Simulation summary

| formula | space group | system | theory | remark | substitution energy E_sub [eV] |
|---|---|---|---|---|---|
| V3P | Pm-3n | Se substituting for P, 1 in 8 | r2SCAN+SOC | - | 1.5 |
| SnHf3O8 | P2, No. 3 | vanadium dopant on a hafnium site (site 1 of 3), 1 of 6 replaced | r2SCAN meta-GGA | doubtful | 4.0 |
| TaLaBa2O6 | R-3, No. 148 | Se_{O} defect, 1 of 18 replaced | TM | doubtful: it includes the strain energy of another functional's geometry | 3.5 |
| Ga8As3Sb5 | Amm2, No. 38 | Se_{Sb} defect (site 3 of 4), 1 of 10 replaced | HSE06 hybrid DFT | doubtful | 0.1 |
| MoWTaP3 | R3, No. 146 | Cr_{W} defect, 1 of 4 replaced | rMS-RPBEl | doubtful: it includes the strain energy of another functional's geometry | 0.3 |
| Ac2PH2Br | P-3m1, No. 164 | Te_{Br} defect, 1 of 4 replaced | rev-vdW-DF2 | doubtful: it includes the strain energy of another functional's geometry | 2.1 |
| ZnTiMg | P4/nmm, No. 129 | Cu_{Mg} defect, 1 of 8 replaced | PET-OMat-S (machine-learned potential) | - | 0.1 |
| Pb7S2Se5 | C2/m, No. 12 | P_{S} defect, 1 of 6 replaced | HSE06 hybrid DFT | doubtful: it includes the strain energy of another functional's geometry | 2.0 |